Calculated properties

crystal & symmetry & functional & R at λ = 450 nm [%] & R at λ = 550 nm [%] & R at λ = 633 nm [%] & R at λ = 650 nm [%] \\
\hline
MgPdPtAu & Pmmm & r²SCAN & 61 & 62 & 59 & 59 \\
FeIrPt2 & Cmmm, No. 65 & r²SCAN & 66 & 67 & 68 & 68 \\
tetragonal SrCa$_2$Cu$_2$ & P4/mbm, no. 127 & r²SCAN & 55 & 63 & 67 & 67 \\
BaMgPdAg & R3m & r²SCAN & 49 & 56 & 62 & 63 \\
cubic Sn$_3$Bi & Fm$\bar{3}$m, no. 225 & r2SCAN+rVV10 & 87 & 81 & 81 & 82 \\
tetragonal NiPtCu & I4mm, no. 107 & r²SCAN & 58 & 69 & 68 & 68 \\
V8MoRu2 & C2/m & r²SCAN & 58 & 60 & 61 & 61 \\
monoclinic Ba$_3$Cu$_2$Si$_4$ & C2/m, no. 12 & r²SCAN & 36 & 34 & 36 & 38 \\
tetragonal Ti$_5$CrFe$_4$ & P4/mmm, no. 123 & r²SCAN & 59 & 58 & 58 & 57 \\
tetragonal Sr$_2$Pt$_4$Bi$_3$Sb & P$\bar{4}$m2, no. 115 & r2SCAN+rVV10 & 38 & 51 & 54 & 54 \\
CdNi4Tm & F-43m, No. 216 & r²SCAN & 46 & 62 & 68 & 69 \\
La2RhTe & R-3m & r2SCAN+rVV10 & 47 & 41 & 34 & 32 \\
trigonal LaYAu$_2$Ga$_2$ & P$\bar{3}$m1, no. 164 & r²SCAN & 42 & 49 & 53 & 52 \\
orthorhombic NaBaAs$_2$ & Pnma, no. 62 & r2SCAN+rVV10 & 35 & 30 & 25 & 27 \\
orthorhombic La$_3$HfP$_4$ & Cmmm, no. 65 & r²SCAN & 36 & 35 & 35 & 34 \\
orthorhombic Ta$_6$W$_5$Ge & Immm, no. 71 & r²SCAN & 53 & 56 & 59 & 59 \\